First-principles data

r²SCAN predicts that an In atom (bonded to 6 O; 3.78 Å from the defect) at interstitial H (charge -1; as H on metal; nearest metals Ga at 1.6 Å, In at 2.5 Å, In at 2.5 Å, Zn at 2.6 Å and Ga at 2.6 Å) in low-density amorphous structure of InGaZnO4 at 5.53 grams per cubic centimetre (remark: such values missed their lab check, which had only other elements; a learned potential made the glass; usually not the lowest form at this charge) has a ¹¹⁵In quadrupolar coupling constant C_Q of 208 MHz and an EFG asymmetry parameter η of 0.47.
LAK on r2SCAN geometries gives an In atom (bonded to 6 O; 2.87 Å from the defect) at an O vacancy holding two H (charge 0; as two H on metals; the missing O was bonded to 4 In; nearest metals In at 2.0 Å, In at 2.2 Å, In at 2.3 Å, In at 2.6 Å and In at 3.7 Å) in amorphous In2O3 (remark: such values missed their lab check, which had only other elements; a learned potential made the glass) a ¹¹⁵In quadrupolar coupling constant C_Q of 154 MHz.